Simulation summary

Task: estimate the r²SCAN result for an Ag5(PO4)Se(001) slab (P4/nmm, #129) (terminated by Se over 4 Ag).
Answer: E_surf 0.35 J/m^2

Q: What does r²SCAN give for a SrAs2O6(10-10) slab (P-31m, #162) (terminated by half a plane of SrO2 over As)?
A: The E_surf is 0.99 J/m^2.

Task: estimate the r²SCAN result for a Sm3MnAlS7(11-20) slab (P6_3, #173) (terminated by Sm over SmS2).
Answer: E_surf 0.82 J/m^2

Q: What does r²SCAN+rVV10 give for a C20H12FeN8Pd(110) slab (P-1, #2) (terminated by N (out of C2HN) over H, H, C2H (out of C2HN) and C)?
A: The E_surf is 0.36 J/m^2.

Q: What does r²SCAN give for a RbVO2(SeO4)·3H2O(10-1) slab (P2_1, #4) (terminated by half a plane of Rb2O2 over H)?
A: The E_surf is 0.28 J/m^2.

Task: estimate the r²SCAN result for a ThCr2Si2-type SrCo2P2(103) slab (terminated by Co over P).
Answer: E_surf 0.98 J/m^2

Q: What does r²SCAN give for a BaSi(001) slab (Cmcm, #63) (terminated by half a plane of BaSi over BaSi)?
A: The E_surf is 0.58 J/m^2.

Task: estimate the r²SCAN result for the (01-12) surface of HfTi2C2 (R-3m) (ending in Ti over C).
Answer: E_surf 2.44 J/m^2

Q: What does r²SCAN+rVV10 give for a K2NdP2S7(001) slab (P2_1/c, #14) (terminated by S over S and K)?
A: The E_surf is 0.51 J/m^2.

Task: estimate the r²SCAN result for a LiTaO3(011) slab (Pnma, #62) (terminated by O over half a plane of Li and TaO).
Answer: E_surf 0.75 J/m^2

Task: estimate the r²SCAN result for a LiCa2Si3(010) slab (Pnnm, #58) (terminated by Li over Ca).
Answer: E_surf 0.50 J/m^2

Task: estimate the r²SCAN result for a Ti4CN(11-1) slab (P2_1/c, #14) (terminated by Ti over Ti2CN).
Answer: E_surf 2.64 J/m^2

Q: What does r²SCAN give for a double perovskite La2MgIrO6(010) slab (terminated by half a plane of O over half a plane of O, La, O, MgIr, O, La and 2 O)?
A: The E_surf is 1.57 J/m^2.

Task: estimate the r²SCAN+U result for a NiMn4O8(31-2) slab (C2/m, #12) (terminated by O over O and Mn).
Answer: E_surf 0.91 J/m^2

Task: estimate the r²SCAN result for the (1-12) surface of La4Co3MnO12 (P-1) (ending in 4 O over O).
Answer: E_surf 1.22 J/m^2

Q: What does r²SCAN give for a Co2Pt(100) slab (C2/m, #12) (terminated by CoPt over 2 Co)?
A: The E_surf is 2.22 J/m^2.

Q: What does r²SCAN+rVV10 give for a C6H8CdN10O4(001) slab (C2/c, #15) (terminated by H over H, C, half a plane of N, O, CNH, C, 2 N and H)?
A: The E_surf is 0.22 J/m^2.

Task: estimate the r²SCAN result for a MgGa2SiN4(101) slab (I-42m, #121) (terminated by half a plane of Mg over N).
Answer: E_surf 2.64 J/m^2

Task: estimate the r²SCAN result for a Ba2BiInO6(111) slab (Fm-3m, #225) (terminated by half a plane of Bi over BaO3).
Answer: E_surf 1.56 J/m^2

Task: estimate the r²SCAN result for a SrRh2B2N(112) slab (I4/mmm, #139) (terminated by B over SrRh2N).
Answer: E_surf 1.41 J/m^2

Q: What does r²SCAN give for a MgNiIr(001) slab (Imma, #74) (terminated by half a plane of Ni over Mg)?
A: The E_surf is 1.80 J/m^2.

Task: estimate the r²SCAN result for the (110) surface of TiSnO4 (I41md) (ending in 2 O over TiSn).
Answer: E_surf 1.12 J/m^2

Task: estimate the r²SCAN+rVV10 result for a Cd2TeSe(11-20) slab (P3m1, #156) (terminated by Cd2TeSe over Cd2TeSe).
Answer: E_surf 0.34 J/m^2

Q: What does r²SCAN give for a CaAg2ZrF8(100) slab (I-4, #82) (terminated by F over F and 2 F)?
A: The E_surf is 0.42 J/m^2.